When Hf5In2 (C2/m) is calculated with PBEsol, the elastic Debye temperature is 212.6 K.

We ran PBEsol on a (101) slab of Ca5Ag4Zn (~7 Å slab cut parallel to the {510} planes of the cubic parent structure) and found that its work function is 3.27 eV.

We ran MACE-MPA-0 (machine-learned potential) on cobalt replacing platinum (site 3 of 5) in Mg3CrPt12 (P4/mmm, tetragonal) (1 of 24 replaced) and found that its substitution energy is 0.80 eV.

We ran HSE06 on the (010) surface of Ag2CuAl2 (Imm2) (5.6 Å film) (remark: doubtful: it includes the strain energy of another functional's geometry) and found that its surface energy is 1.15 J/m².